Computed values

| Compound | Space group | Case | Method | Remark | Maximum local spin moment [μ_B] | experimental value |
|---|---|---|---|---|---|---|
| Nd₂PtO₄ | No. 65 | keeping the Nd₂NiO₄ lattice | DFT-HSE06 | - | 2.817 | - |
| CrNbSe₄ | - | two-dimensional structure, isotropic in-plane strain of +1.2% | DFT-HSE06 | - | 3.031 | - |
| Ba5Ni2V3O14 | P-3m1 | - | DFT-r2SCAN | - | 1.600 | - |
| CuCrMnO₄ | No. 74 | - | DFT-r2SCAN | - | 4.230 | - |
| FeBi | No. 63 | - | DFT-r2SCAN | not the ground state | 2.816 | - |
| Nd₂MnO₄ | No. 69 | keeping the Nd₂CoO₄ lattice | DFT-PBEsol | doubtful: the result may have an error that comes from the set-up or the analysis | 3.019 | - |
| La₂TiFeO₆ | No. 148 | (0001) biaxial strain, ε = +1% | MS2 | - | 0.001 | - |
| Rb3Ni2O4 | Cc | - | DFT-r2SCAN | - | 1.780 | - |
| MnFe₂Al | No. 139 | - | DFT (LDA) | - | 2.033 | - |
| Li₂MnN₂O₈ | No. 100 | - | PBE+U | - | 2.750 | - |
| VNbS₄ | No. 14 | - | HSE06+D3(BJ) | - | 1.685 | - |
| MgFe₂O₄ | No. 141 | - | DFT-PBEsol | - | 3.647 | MgFe2O4 (spinel, Fd-3m): ordered moment 2.48 μB (for Fe, Fe3+ on octahedral B site, 14 mol% Mg on A sites, neutron diffraction) |